formula, symmetry, system, method, remark, result, lab value
Hf₂Si₄C₅, #166, using the Ti₂Si₄C₅ cell parameters, rVV10, -, density of states within about 0.4 eV of the Fermi energy 0.184 states/eV per atom, -
Nb₂Zr₄CN₅, #6, -, DFT (PBEsol), -, density of states within about 0.4 eV of the Fermi energy 0.340 states/eV per atom, -
MgVPCl, P4/mmm, -, r2SCAN+rVV10, doubtful, density of states within about 0.4 eV of the Fermi energy 0.359 states/eV per atom, -
InLiB₂C₂, #44, -, DFT (PBEsol), -, density of states within about 0.4 eV of the Fermi energy 0.170 states/eV per atom, -
CSi₂, #12, -, r2SCAN meta-GGA, -, density of states within about 0.4 eV of the Fermi energy 0.274 states/eV per atom, -
MnRhS₄, #14, -, WC, doubtful, density of states within about 0.4 eV of the Fermi energy 0.167 states/eV per atom, -
IrMoW₂O₈, #35, -, r2SCAN meta-GGA, -, density of states within about 0.4 eV of the Fermi energy 0.514 states/eV per atom, -
B2 AuMn, #221, under biaxial strain of -3% in the (111) plane, WC, -, density of states within about 0.4 eV of the Fermi energy 0.592 states/eV per atom; maximum spin magnetic moment on a single atom 3.838 μB, "unstrained AuMn (distorted CsCl type, P4/mmm): ordered moment = 3.5 μB (for Mn)"